Computed values

compound, space group, system, theory, remark, result
vanadium monoxide (VO), "R-3m, #166", "(11-20) facet, 6.6 Å film", DFT (PBEsol), doubtful, density of states within about 0.2 eV of the Fermi energy 0.628 states/eV per atom; near-E_F spin polarization 33.40 %; maximum spin magnetic moment on a single atom 1.465 μB
Ta3TiC2Sn2(11-20) surface, "P3m1, #156", 8.0 Å film, hybrid DFT (HSE06), -, density of states within about 0.2 eV of the Fermi energy 0.404 states/eV per atom
Sr-Au-Zn compound SrAuZn3, "I4mm, #107", "(1 0 0) facet, 8.5 Å film", r²SCAN+SOC, -, density of states within about 0.2 eV of the Fermi energy 0.525 states/eV per atom
manganese germanide (Mn5Ge), -, "(100)-oriented film, about 7 Å thick", DFT-LDA, doubtful, density of states within about 0.2 eV of the Fermi energy 1.056 states/eV per atom; near-E_F spin polarization 12.97 %; maximum spin magnetic moment on a single atom 3.751 μB